{"formula": "4H-SiC", "sg": "P63mc", "case": "Ni on Si's site, 4H polytype, charge +1, spin 1/2, on the hexagonal site of Si, about Cs symmetry, nucleus: Ni with 4 C at 1.92 to 1.94 Å, part of the defect and with the most spin", "xc": "PBEsol on HSE06 geometries", "remark": "not checked against measurements", "quadrupole coupling eQVzz/h of ⁶¹Ni [MHz]": -35.6}